Computed values

Gd2O3 (P6/mmm, no. 191) by LAK -> magnetic moment 2.80 μB per atom
TmMg (Pm-3m, no. 221) by r2SCAN -> magnetic moment 0.75 μB per atom
MgCr2O4 (Fd-3m, no. 227) by PBEsol (remark: not the ground state) -> magnetic moment 0.86 μB per atom
fcc Ni by r2SCAN -> magnetic moment 0.73 μB per atom; vs lab value: saturation moment per atom 0.604 μB (fcc)